First-principles data

| Compound | Symmetry | System | Method | Result |
|---|---|---|---|---|
| HfTi3O8 | Cm, monoclinic | (100) plane strained biaxially by -1.5% | MACE-MPA-0+D3(BJ) (machine-learned potential) | energy relative to the unstrained cell 4.350 meV/atom; mean in-plane stress, positive in tension -3.686 GPa |
| YLuAl2O6 | P21/c, monoclinic | - | GGA-PBEsol | formation energy -3.18 eV/atom |
| Y2ScInN4 | Cm, monoclinic | (001) plane strained biaxially by +1% | PBE0+D3(BJ)-ATM | calculated band gap 2.68 eV |
| Ni5Au2 | C2/m | -2% biaxial strain in the (001) plane | MACE-MPA-0 (machine-learned potential) | volume 12.7 Å³/atom |